Simulation summary

formula & theory & initial-state Al-C bond length for the ligand that is lost [Å] & total Wiberg-Mayer bond index to the leaving ligand & compliance-based force constant of the bond that breaks [N/m] & Q$_{Bader}$(L), L = leaving ligand, reactant geometry [e] & D$_e$ to unrelaxed fragments [kJ mol⁻¹] \\
\hline
gas-phase reaction Al(iPr)Cl2 → AlCl2 + iPr & PBE0-D3(BJ) & 1.950 & 0.80 & 224 & -0.68 & 337 \\
gas-phase reaction AlEt2Cl → AlEtCl + Et & PBE0-D3(BJ) & 1.952 & 0.82 & 226 & -0.73 & 355 \\
gas-phase reaction AlH2Et → AlH2 + Et & PBE0-D3(BJ) & 1.957 & 0.84 & 224 & -0.74 & 357 \\